Calculated properties

Calculations on the screw-oriented perfect dislocation in cubic aluminium antimonide (AlSb) in F4̄3m (Burgers vector b = 1/2⟨110⟩, ξ = ⟨110⟩, lowest-energy core configuration among those tried, dipole supercell, d_core–core = 21 Å) with r2SCAN (remark: not checked against measurements) yield a shortest Al-Sb bond (at the core) of 2.63 Å, a longest Al-Sb bond (at the core) of 2.81 Å, a Sb-Sb bond length (at the core) of 2.91 Å and a Al-Al bond length (at the core) of 2.62 Å. Calculations on a C atom (in CH3Cl3MoO; bonded to 3 H and O) of the adsorbed product of the step O-MoCl4* + MeOH → O-MoCl3(OMe)* + HCl (earlier: MoCl5 binds at O-H and loses Cl as HCl) on (101) surface of α-cristobalite SiO₂ with a single-silanol density of 4.9 nm⁻² (coverage = 0.61/nm2) with HSE06 ΔSCF on r2SCAN+rVV10 geometries (remark: its lab check passed, but had no case like this; the product may have lower forms) yield a core-level C 1s binding energy (from the vacuum level of the adsorbate-free surface, calibrated to one measured line) of 292.48 eV. Calculations on a surface Hf atom (bonded to 6 O and H; 3.3 Å below the adsorbate-free surface's top heavy atom) beside intact adsorbed SiHMe3 on amorphous HfO2 with 6.7 OH per nm² (coverage 0.84 per nm²) with PBEsol ΔSCF on r2SCAN+rVV10 geometries (remark: its lab check passed, but had no case like this; one small patch, and a learned potential made the glass; less sure for a transition metal in a compound) yield a core-level Hf 4f7/2 binding-energy shift (relative to the substrate's own line) of 0.19 eV. With RPBE//r2SCAN+rVV10, we obtain for bare Cu(100) (1.01 nm² cell) a work function of 4.34 eV.